Crystal; Space group; Method; Remark; Result
CdCoPu2O8; Cmmm, No. 65; HSE06; -; computed direct gap E_g^dir 2.15 eV
KTl2SeF; P21/m, No. 11; HSE06; -; "computed direct gap E_g^dir 2.19 eV; computed band gap in the presence of spin-orbit coupling 1.49 eV; computed lowest direct energy gap with spin–orbit effects 2.05 eV"
Sr6Co3FeO12; C2, No. 5; HSE06; In HSE06's run a moment on Co fell from 1.80 to 0.01 μB. In many like cases that we examined, a state that kept its moment lay lower in HSE06, so this gap may be a higher state's, and far off; computed direct gap E_g^dir 2.74 eV
Cs3NaMo2O8; P-3m1; GW (G0W0 from r2SCAN); -; "computed direct gap E_g^dir 7.57 eV; quasiparticle renormalization factor Z at the VBM 0.76; quasiparticle renormalization factor Z at the CBM 0.80; computed band gap in the presence of spin-orbit coupling 7.54 eV; computed lowest direct energy gap with spin–orbit effects 7.57 eV"
AgBO2; I-42d, No. 122; HSE06; -; "computed direct gap E_g^dir 3.34 eV; computed band gap in the presence of spin-orbit coupling 2.81 eV"
NaAgCO3; C2/c, No. 15; HSE06; -; "computed direct gap E_g^dir 3.52 eV; computed band gap in the presence of spin-orbit coupling 3.51 eV"
Tl3SBr; C2/m, No. 12; HSE06; -; "computed direct gap E_g^dir 1.49 eV; computed band gap in the presence of spin-orbit coupling 0.86 eV; computed lowest direct energy gap with spin–orbit effects 1.36 eV"
Au2SeCl2; P-1, No. 2; HSE06; -; "computed direct gap E_g^dir 1.26 eV; computed band gap in the presence of spin-orbit coupling 0.52 eV; computed lowest direct energy gap with spin–orbit effects 1.27 eV"
SrSiF6; R-3; HSE06; -; "computed direct gap E_g^dir 10.10 eV; computed band gap in the presence of spin-orbit coupling 9.91 eV"
Ca5Sn2As6; Pbam, No. 55; HSE06; -; "computed direct gap E_g^dir 0.90 eV; computed band gap in the presence of spin-orbit coupling 0.79 eV; computed lowest direct energy gap with spin–orbit effects 0.83 eV"
FrLa2F7; Cmmm, No. 65; r2SCAN; -; "computed direct gap E_g^dir 6.88 eV; computed band gap in the presence of spin-orbit coupling 6.83 eV; computed lowest direct energy gap with spin–orbit effects 6.83 eV"
RbSbS3; P21, No. 4; HSE06; -; "computed direct gap E_g^dir 2.54 eV; computed band gap in the presence of spin-orbit coupling 2.44 eV; computed lowest direct energy gap with spin–orbit effects 2.51 eV"
Gd2MgCoO6; R-3, No. 148; HSE06; -; computed direct gap E_g^dir 2.75 eV
BaLaGaSe4; P21/m, No. 11; HSE06; -; "computed direct gap E_g^dir 2.24 eV; computed band gap in the presence of spin-orbit coupling 1.89 eV"
tetragonal LiMnO2; -; HSE06; -; computed direct gap E_g^dir 3.42 eV
CaLa2Se4; Cmcm, No. 63; HSE06; -; "computed direct gap E_g^dir 2.05 eV; computed band gap in the presence of spin-orbit coupling 1.87 eV"
KNa4GeAs3; Pnma, No. 62; HSE06; -; "computed direct gap E_g^dir 1.26 eV; computed band gap in the presence of spin-orbit coupling 1.08 eV"
Rb3AsO3; P213, No. 198; HSE06; -; "computed direct gap E_g^dir 4.52 eV; computed band gap in the presence of spin-orbit coupling 4.52 eV"
SeO2; P212121, No. 19; HSE06; -; "computed direct gap E_g^dir 4.81 eV; computed band gap in the presence of spin-orbit coupling 4.75 eV"
KCaCrF6; P-31c; HSE06; -; computed direct gap E_g^dir 6.07 eV
Cr4OF11; P1, No. 1; HSE06; -; computed direct gap E_g^dir 2.75 eV
AgHgRhF6; P-31c; r2SCAN; -; "computed direct gap E_g^dir 1.08 eV; computed band gap in the presence of spin-orbit coupling 1.03 eV"
CuInTeS; I212121, No. 24; HSE06; -; "computed direct gap E_g^dir 0.81 eV; computed band gap in the presence of spin-orbit coupling 0.68 eV; computed lowest direct energy gap with spin–orbit effects 0.68 eV"
La4As2S9; Pbcn, No. 60; HSE06; -; "computed direct gap E_g^dir 2.88 eV; computed band gap in the presence of spin-orbit coupling 2.88 eV"
LiClO4·H2O; C2/c, No. 15; HSE06; -; "computed direct gap E_g^dir 8.05 eV; computed band gap in the presence of spin-orbit coupling 8.02 eV"
RbCaSb; P4/nmm, No. 129; HSE06; -; "computed direct gap E_g^dir 2.39 eV; computed band gap in the presence of spin-orbit coupling 2.18 eV; computed lowest direct energy gap with spin–orbit effects 2.23 eV"
SrCe(PO4)2; C2/m, No. 12; HSE06; -; "computed direct gap E_g^dir 3.10 eV; computed band gap in the presence of spin-orbit coupling 3.02 eV"
Sr2Ag3US6; C2/m; HSE06; -; computed direct gap E_g^dir 1.97 eV
K2NaH2IO6·4H2O; P-1, No. 2; HSE06; -; "computed direct gap E_g^dir 4.76 eV; computed band gap in the presence of spin-orbit coupling 4.76 eV; computed lowest direct energy gap with spin–orbit effects 4.76 eV"
K2MgHF3; Immm; HSE06; -; "computed direct gap E_g^dir 7.20 eV; computed band gap in the presence of spin-orbit coupling 6.34 eV"
LiYbBi; P63mc, No. 186; HSE06; -; "computed direct gap E_g^dir 0.26 eV; computed band gap in the presence of spin-orbit coupling 0.00 eV"
C13H8ClNO4; Cc, No. 9; r2SCAN+rVV10; -; computed direct gap E_g^dir 2.47 eV